Q: What does r²SCAN give for NbMoW₂ (No. 44)?
A: The mean distance from W to its 8 nearest neighbours is 2.763 Å.

Task: estimate the r²SCAN result for Nb₂TaMo₃W₃ (No. 8).
Answer: mean distance from W to its 8 nearest neighbours 2.769 Å and mean distance from Mo to its 8 nearest neighbours 2.765 Å

Task: estimate the r²SCAN result for Nb₂TaMo₂W₄ (No. 12).
Answer: mean distance from W to its 8 nearest neighbours 2.770 Å and mean distance from Mo to its 8 nearest neighbours 2.767 Å

Q: What does GGA-PBEsol give for Nb8ReWMo2 (C2/m)?
A: The mean distance from W to its 8 nearest neighbours is 2.763 Å and the mean distance from Re to its 8 nearest neighbours is 2.752 Å.

Q: What does r2SCAN+D3(BJ) give for MoWTe₄ (No. 31)?
A: The mean distance from W to its 8 nearest neighbours is 2.782 Å.

Task: estimate the r²SCAN result for Ta₆Mo₂W₃Co (No. 71).
Answer: mean distance from W to its 8 nearest neighbours 2.769 Å